Simulation summary

## CaBeO4H4 in I4_1/a
r2SCAN+rVV10 results
D_calc: 2.39 g/cc
cohesive energy of the solid: 4.63 eV/atom

## CsOsTeO6 in P4122
HSE06+D3 results
net magnetic moment μ: 0.0 μ_B/atom

## β-ZrBaF6
PBEsol results
formation enthalpy: -3.9 eV/atom

## V4Zr5MgF30 in P-1
r2SCAN+U results
maximum local magnetic moment: 2.25 μB
saturation magnetic polarisation Js: 0.00 T
energy advantage of parallel spin alignment over the best alternative arrangement: -2 meV per magnetic atom